Computed values

compound & symmetry & system & functional & remark & result & measured \\
\hline
Zr2Ta3Si4 & Pnma, no. 62 & - & DFT (r2SCAN) & - & surface energy γ of the lowest-energy face in its most stable termination 1.98 J/m²; work function ϕ of the energetically favoured termination of the easiest-to-form crystal face 4.69 eV & - \\
CaMgAl & Imma, no. 74 & - & r2SCAN+rVV10 & - & density 2.10 g/cm^3; energy above the convex hull of competing phases 35 meV/atom; E_coh per atom 2.81 eV per atom; electronic density of states at the Fermi level N(EF) 0.55 per eV per atom & - \\
perovskite YbVO3 & - & - & DFT (r2SCAN) & - & formation energy per atom -3.15 eV per atom & - \\
ScCo2Ga & Fm-3m, no. 225 & - & DFT (r2SCAN) & - & maximum on-site magnetic moment 1.01 μB; Js 0.00 T; magnitude of the spin polarization at the Fermi level 0.00 %; energy change from FM to the most stable non-FM ordering -23 meV per magnetic atom & saturation moment per atom = 0.125 μB (at 4.2 or 5 K) \\
La7Cu16CoO32 & P1 & - & hybrid DFT (HSE06) & the magnetic order is undecided & maximum on-site magnetic moment 3.05 μB; Js 0.07 T; energy change from FM to the most stable non-FM ordering -12 meV per magnetic atom & - \\
Ta4ZnB & P4/mcc, no. 124 & - & DFT (r2SCAN) & - & direction-averaged CLTE at room temperature (full QHA with r2SCAN) 6.5 ×10⁻⁶ K⁻¹; fraction of the positive contribution to thermal expansion canceled by modes with negative Grüneisen parameters at room temperature (r2SCAN) 0.00 % & - \\
Ti3N2 & R-3c, no. 167 & - & DFT (r2SCAN) & - & density 5.12 g/cm^3; energy above the convex hull of competing phases 56 meV/atom; E_coh per atom 6.34 eV per atom; electronic density of states at the Fermi level N(EF) 0.39 per eV per atom & - \\
barium tungstate-II & - & - & hybrid DFT (HSE06) & - & net magnetic moment μ 0.00 μB per atom & - \\
Nb3As & Pm-3n & (211) surface & the study of adsorption in HSE06 (starting from r2SCAN's structures) & - & E_ads(O) from HSE06 -2.518 eV & - \\
AgZn2InTe4 & I-42m, no. 121 & - & hybrid DFT (HSE06) & - & calculated minimum direct band gap 1.46 eV; calculated electronic band gap Eg with SOC included 1.18 eV & - \\
barium magnesium niobate (Ba3MgNb2O9) & P-3m1, no. 164 & - & a fit to the RPA's screening (on r2SCAN's bands) & - & range-separation parameter μ 1.42 Å⁻¹ & - \\
CoMnO3 & R-3, no. 148 & - & DFT (r2SCAN) & - & calculated minimum direct band gap 0.63 eV & - \\